1. Si(111) surface with all other sites capped by H, band of the bend of SiH bonded to three Si (2 modes per cell) at the reacting site after the step Si2H6(g) → Si2H5* + H* (at two neighbouring top atoms (bare Si and bare Si)), cell area 1.2 nm²: PBEsol (remark: not checked against measurements; the product may have lower forms; rough, from few k-points) IR band intensity per simulation cell (sum over both field directions parallel to the surface) 650 km/mol
2. (101) surface of α-cristobalite SiO₂ with 4.9 Q³ silanols/nm², band of the Si-O stretch of OH bonded to In and Si (one mode per cell) at the reacting site after the step O-H* + InMe3 → O-InMe2* + CH4, cell area 1.6 nm²: r2SCAN+rVV10 (remark: such values missed their lab check in r2SCAN+rVV10; the product may have lower forms) band position (harmonic approximation) 862 1/cm, harmonic wavenumber ν̃ of the deuterated analogue (D instead of H) 862 1/cm
3. sinoite (Si₂N₂O), B_Si–C_N pair, charge -1, spin 1/2, about C1 symmetry, nucleus: C with 1 B at 1.63 Å and 2 Si at 1.81 Å, part of the defect and with the most spin: HSE06 principal ¹³C hyperfine coupling constant of smallest magnitude -2.40 MHz, principal ¹³C hyperfine coupling constant of intermediate magnitude -2.57 MHz, A(¹³C) principal value (largest in magnitude) 199 MHz, core spin-polarisation contribution to the ¹³C Fermi contact term -76.0 MHz
4. hydroxylated α-Al₂O₃ (0001) with a bridging OH density of 15.3 nm⁻², reaction O-H* + TaF5 → O-TaF4* + HF (first ligand exchange), 1.37 nm² supercell: transition-state theory on rev-vdW-DF2//r2SCAN+rVV10 (remark: r2SCAN+rVV10 missed its lab check on barriers) common logarithm of the rate coefficient in s⁻¹ for reaction from the adsorbed state at T = 100 °C 2.5, common logarithm of the rate coefficient in s⁻¹ for reaction from the adsorbed state at T = 200 °C 4.3, common logarithm of the rate coefficient in s⁻¹ for reaction from the adsorbed state at T = 300 °C 5.5, common logarithm of the rate coefficient in s⁻¹ for reaction from the adsorbed state at T = 400 °C 6.3
5. O diffusion along the Σ17 (530)[001] symmetric tilt grain boundary in bcc Mo: r²SCAN (remark: this method missed its lab check) O_i migration barrier, [001] direction 1.13 eV, O_i migration barrier, [3-50] direction 1.27 eV
6. non-crystalline In-Zn oxide of metal composition In:Zn = 1:3, Zn atom (bonded to 4 O; 2.98 Å from the defect) at an O vacancy holding one H (charge +1; as H on metal; the missing O was bonded to 1 In and 3 Zn; nearest metals Zn at 1.8 Å, Zn at 2.0 Å, In at 2.4 Å, Zn at 2.5 Å and Zn at 3.0 Å): HSE06 on r2SCAN geometries (remark: such values missed their lab check; a learned potential made the glass) C_Q(⁶⁷Zn) -18.7 MHz
7. amorphous In-Zn oxide (In:Zn = 2:1), In atom (bonded to 6 O and 1 H; to 6 O without the defect; 2.11 Å from the defect) at interstitial H (charge -1; as H on metal; nearest metals In at 1.7 Å, Zn at 1.8 Å, In at 2.1 Å, In at 3.3 Å and In at 3.4 Å): r²SCAN (remark: not checked against measurements; a learned potential made the glass; usually not the lowest form at this charge; without the cell's charged background, about 0.2 eV higher per unit of positive charge; with the core hole its sign may differ) initial-state In 1s binding energy relative to the average for indium in the defect-free film 0.04 eV, defect-induced initial-state shift in the In 1s binding energy of the same atom 0.04 eV
8. aqueous [Rh(C3H4N2)(OH)(H2O)4]²⁺, octahedral, singlet, ligand bound by 1 ring N, protonated at ring N; ligand, in any protonation state: pyrazole: ωB97M-V/SMD//B3LYP-D4 with 12 explicit outer waters summed IAO partial charge of the outer waters 0.50 e
9. (0001) face of wurtzite-structure ZnO after hydroxylation, carrying 5.6 OH bridges per nm², Si atom (bonded to 3 H and N, and to O of the surface; one of 2 alike) of intact adsorbed trisilylamine, coverage 0.92 × 10¹⁴ cm⁻²: PBEsol ΔSCF on r2SCAN+rVV10 geometries (remark: not checked against measurements; the slab has an unscreened polarization field; at best metastable, as a reacted form is lower; a bond of the surface opens) Si 2p3/2 XPS chemical shift vs. the Si atom bonded to 3 H and N in the free SiH₃(NSi₂H₆) molecule -2.83 eV
10. clean Si₀.₅Ge₀.₅(100) with the p(2×2) buckled-dimer reconstruction, one impact of a neutral 15 eV Ar atom, θ = 0° from the surface normal, impact parameter b = 0.80 Å (Ge, top layer) and 1.81 Å (Ge, depth 1.5 Å), T_slab = 0 K, depth = 0 at the topmost host atom, negative above: r2SCAN molecular dynamics (remark: one trajectory, not a mean) projectile kinetic energy Ek at time 51.5 fs 4.65 eV, projectile kinetic energy Ek at time 64.9 fs 5.05 eV, projectile kinetic energy Ek at time 91.4 fs 4.54 eV, projectile kinetic energy Ek at time 123.9 fs 2.85 eV, projectile kinetic energy Ek at time 174.9 fs 3.42 eV, projectile kinetic energy Ek at time 204.9 fs 3.54 eV
11. H transfer to the surface (H₂O* → OH* + H*) on the Si-terminated (112) slab of tetragonal WSi₂ with a preadsorbed O layer of 14.5 atoms nm⁻², surface cell area 1.24 nm²: harmonic transition-state theory on RPBE//rev-vdW-DF2 (remark: the surface itself rearranges; the layer rearranges into a higher form than its reference, and a lower one may exist; the layer has a lower arrangement that the search missed; may include a further rebuilding of the surface; only an estimate, as no saddle converged) log10(k1/s⁻¹), forward step, T = 200 °C 0.4, log10(k1/s⁻¹), forward step, T = 300 °C 2.7, log10(k1/s⁻¹), forward step, T = 400 °C 4.3
12. SiHCl₃ adsorbed on the Si-terminated (10-12) face of NbSi₂ after preadsorption of 7.8 CH₃ species per nm², surface cell area 1.53 nm²: r2SCAN+rVV10//rev-vdW-DF2 (remark: the same calculation in rev-vdW-DF2 missed its lab check on clean surfaces; the surface itself rearranges; an adsorbed state may be short-lived; may include a further rebuilding of the surface) ΔΔE_ads vs. clean surface (positive = weaker binding) 0.07 eV